DFT results

At the MS1 level, ScZr2NbC4 (P-1) (remark: doubtful: it includes the strain energy of another functional's geometry) shows a relative energy E_rel (reference: P2/m ordering) of -5.100 meV/atom.
At the DFT (PBEsol) level, Co₄Rh (I4/m) shows a largest local spin magnetic moment μ_spin of 1.703 μB.
According to PET-OMat-S (machine-learned potential), K2UF6 (P-62m) has a bulk modulus of 45 GPa.
At the hybrid DFT (HSE06) level, Ta6GaAl (P-6m2) shows a D(E) averaged from about 0.2 eV below to about 0.2 eV above EF of 0.881 states/eV per atom.
According to hybrid DFT (HSE06), LaGeTaO6 (P42nm) has a calculated direct gap Eg,dir of 4.361 eV.
According to PBEsol+SOC, Al₅Fe (P-62m) has a total magnetic moment per atom of 0.00 μ_B/atom.
According to DFT (r2SCAN), Nb₂ScTa₆ (P-3m1) (+1% uniaxial deformation along [11-20]) has a cell parameter a of 4.696 angstrom, a c lattice constant of 8.708 angstrom, a D_calc of 13.04 g/cm³, a mean nearest-neighbor separation of 2.803 angstrom, a smallest first-neighbour distance of niobium of 2.740 angstrom and a distance from Nb to its farthest first-shell neighbor of 2.925 angstrom.
According to MS-PBEl, B₂CaS₄ (Cccm) has a volume per atom of 18.7 Å³/atom.
According to PBE0, BiCuO₂ (P2₁/m) has a calculated direct gap Eg,dir of 2.872 eV.
According to PET-OMat-S (machine-learned potential), Br₆CsKW (F-43m) has a polycrystalline longitudinal sound velocity of 1.824 km s⁻¹, an isotropic aggregate VS of 0.919 km s⁻¹ and a θD^el of 93.06 K.
At the DFT (PBEsol) level, P₈Si₃Sn₃ (Pm) shows a reflectance at 589 nm of 44.80 %, a refractive index at 589 nm of 4.338, a k at 589 nm of 1.715, a refractive index at 193 nm of 1.239 and a k at 193 nm of 2.477.
At the vdW-DF-C09 level, In₄IrSc₅ (P4/mmm) (ε_biax = +0.5% in the (001) plane) shows a calculated band gap of 0.00 eV.